| Crystal | System | Method | Remark | TS energy vs. isolated DB⁰ + H2(g) + h⁺ at the Ge VBM [eV] | Relative energy of the final state (zero = isolated neutral dangling bond + H2 gas + hole at EV of Ge) [eV] |
|---|---|---|---|---|---|
| a Ge dangling bond (backed by three Ge) near the interface of GeO2 on Ge(001) | 1.5 Å into the Ge from interface 2, total charge +1, reaction: Ge-H + H in a bond of the channel → bare Ge + H2 | hybrid DFT (HSE06) | one path at one site in one model; not checked against measurements | 1.29 | 0.57 |